Compound & System & Method & Result \\
\hline
second intermediate in the aqueous cleavage of the Si-N bond of Si(OH)3-NHSiF3 (a cluster model of silicon nitride) by HF with H3O⁺ & 3 further explicit waters, etchant at 1 mol/L, its parts already together, associative path; at this point: adduct & ωB97M-V/SMD//B3LYP-D4 & Si-N Wiberg bond order (bond to the leaving group) 0.70; intrinsic atomic orbital charge on the central Si 1.90 e; intrinsic atomic orbital charge on the leaving N -1.22 e; Si-F Wiberg bond order (new bond) 0.49 \\
the second intermediate in the aqueous cleavage of the Si-N bond of Si(NH2)2F-NHSiH3 (a cluster model of silicon nitride) by OH⁻ & 3 further explicit waters, etchant at 1 mol/L, associative path; at this point: adduct & ωB97M-V/SMD//B3LYP-D4 & Si-N Wiberg bond order (bond to the leaving group) 0.33; intrinsic atomic orbital charge on the central Si 1.80 e; intrinsic atomic orbital charge on the leaving N -0.96 e; Si-O Wiberg bond order (new bond) 0.73 \\
the second intermediate in the aqueous cleavage of the Si-N bond of Si(NH2)(OH)2-NH2 (a cluster model of silicon nitride) by F⁻ & 3 further explicit waters, etchant at 1 mol/L, associative path; at this point: adduct & ωB97M-V/SMD//B3LYP-D4 & Si-N Wiberg bond order (bond to the leaving group) 0.39; intrinsic atomic orbital charge on the central Si 1.85 e; intrinsic atomic orbital charge on the leaving N -0.77 e; Si-F Wiberg bond order (new bond) 0.48 \\
TS3 of the aqueous Si(NH$_2$)$_2$(OH)-N(SiH$_3$)$_2$ + HF reaction (Si–N cleavage, cluster model of SiN_x) & 3 further explicit waters, etchant at 1 mol/L, associative path; at this point: Si-O forms and H transfer & ωB97M-V/SMD//B3LYP-D4 & Si-N Wiberg bond order (bond to the leaving group) 0.69; intrinsic atomic orbital charge on the central Si 1.83 e; intrinsic atomic orbital charge on the leaving N -1.34 e; Si-O Wiberg bond order (forming bond) 0.09 \\